zirconium disilicide (ZrSi₂) (Cmcm), one S atom captured by the Si monovacancy, energetically preferred Si site, 8 Si and 4 Zr around S, vacancy creation energy counted, S supplied by S₂ gas, removed Si transferred to its elemental reservoir by r2SCAN meta-GGA (remark: not checked against measurements) => solution energy without ZPE correction -0.26 eV, E_sol (with ZPE) -0.24 eV
W on Ga's site with added H near the interface of amorphous Al2O3 on β-Ga2O3(-201), depth 0.3 Å in β-Ga₂O₃ (from interface 1) by HSE06 hybrid DFT (remark: one site in one model; the passivant doesn't stay bonded at the defect) => M_tot (spin) for charge state +3 1 Bohr magnetons, maximum Hirshfeld spin moment on a single atom (W), charge state +3 0.72 Bohr magnetons
clean (101)-oriented anatase-type TiO₂ surface, C atom (in C3H7O; bonded to 3 H and C; one of 2 alike) of the adsorbed product of the step Ti(OiPr)4 → Ti(OiPr)3* + OiPr*, 0.86 nm⁻² coverage by r2SCAN ΔSCF on r2SCAN+rVV10 geometries (remark: not checked against measurements; the product may have lower forms) => core-level C 1s binding-energy shift (relative to C bonded to 3 H and C in gaseous Ti(OiPr)4) 0.04 eV, initial-state part of the C 1s shift (relative to C bonded to 3 H and C in gaseous Ti(OiPr)4) 1.21 eV, final-state (screening) part of the C 1s shift (relative to C bonded to 3 H and C in gaseous Ti(OiPr)4) -1.17 eV
4H-carborundum, C-on-Si antisite defect next to Cl incorporated on the C sublattice, ground-state structure at each charge state q by r2SCAN meta-GGA (remark: not checked against measurements) => lowest principal value of the force dipole tensor at defect charge q = +1, Fermi level at the top of the valence band (positive when it dilates the crystal) -6.0 eV, middle eigenvalue of the elastic dipole tensor, charge state +1, EF at the valence band maximum (positive for lattice expansion) -0.6 eV, largest eigenvalue of the defect force-dipole tensor at charge +1, with the Fermi level at the valence band edge (positive when the defect expands the lattice) 14.9 eV
initially bare Au(100), after adsorbing 0.7 H per nm², reaction 1/2 H2(g) → H(surface), 1.34 nm² cell by RPBE//r2SCAN+rVV10 (remark: r2SCAN+rVV10 missed its lab check) => average reaction energy from zero to this coverage 0.27 eV
reaction Ru(acac)3(g) + 11/6 Al(CH3)3(g) → Ru(s) + 11/6 Al(acac)(CH3)2(g) + 2/3 CH3CHO(g) + 11/4 C2H4(g) + 5/6 CO2(g), acac: acetylacetonate by RPBE//rev-vdW-DF2 (remark: this method missed its lab check, putting depositions too far uphill) => reaction energy (electronic) -3.06 eV, free energy change of the reaction at 200 °C, 1 bar of each gas -5.46 eV, free energy change of the reaction at 300 °C, 1 bar of each gas -5.92 eV, free energy change of the reaction at 400 °C, 1 bar of each gas -6.38 eV
amorphous InGaZnO₄ with 6.9 OH/nm², band of the bend of OH bonded to Ga and In (the lower in wavenumber of 2 such; one mode per cell) at the reacting site after the step O-H* + SiH3(NiPr2) → O-SiH3* + HNiPr2, cell area 1.2 nm² by GGA-PBEsol (remark: such values missed their lab check in r2SCAN+rVV10; one small patch, and a learned potential made the glass; the product may have lower forms; less sure, as it couples to atoms that were held) => harmonic vibrational wavenumber ν̃ 412 cm-1
the reaction N2H4* + Cl* → NH2NH* + HCl* on Ir(111) precovered with 7.8 Cl per nm², 1.03 nm² cell by rev-vdW-DF2 (remark: not checked against measurements; the layer rearranges into a higher form than its reference, and a lower one may exist; the search may have missed a lower arrangement of the layer) => energy of reaction with all species adsorbed separately 0.82 eV
tantalum monophosphide (TaP) (I4₁md), freestanding 1.14-nm-thick (001)-oriented thin film, non-symmetric slab, 8 layers of atoms, tantalum-terminated upper face decorated with ordered chlorine adatoms at an areal density of 9 nm⁻² by PBEsol on rescaled r2SCAN geometries (remark: this method missed its lab check on elements' work functions) => WF (avg. of top and bottom faces) 5.20 eV
amorphous Ta2O5 with 4.7 OH per nm², reaction O-Ta(NtBu)(NEt2)2* + H2O → O-Ta(NtBu)(NEt2)(OH)* + HNEt2 (co-reactant's ligand exchange; following O-H* + Ta(NtBu)(NEt2)3 → O-Ta(NtBu)(NEt2)2* + HNEt2; the grafted Ta is bonded to one O of the surface), 1.27 nm² cell by r2SCAN+rVV10 (remark: not checked against measurements; one patch of a glass that a learned potential made; the starting surface has a lower form) => adsorption energy prior to reaction, negative for binding -0.78 eV, E_rxn (separated products vs. separated reactants) -0.38 eV, ΔE_rxn from the separated reactants to the adsorbed products, prior to desorption -1.24 eV, E_des (product) 0.86 eV
elemental silicon (Si) (Fd-3m), vanadium interstitial at the extrinsic Frank partial, Burgers vector 1/3⟨111⟩, line along ⟨110⟩, fault plane (111), core structure: 5/7 ring, with every atom fourfold, one defect per 15.4 Å of line by r2SCAN meta-GGA => d_min(V–X) in bulk, X = any neighboring atom, charge state +1 2.47 Å, q_Löwdin(V), bulk, defect charge +1 0.61 e, local magnetic moment of V in the bulk host, charge state +1 (Hirshfeld partitioning) 2.41 Bohr magnetons
a single Cl adatom on Al(100) by r2SCAN+rVV10 (remark: not checked against measurements) => adsorption energy relative to the free atom (negative = bound) -3.513 eV